First-principles data

La₃Ga₃Al in C2/m / r2SCAN / magnetisation 0.058 T / spin polarisation at Fermi level 25 %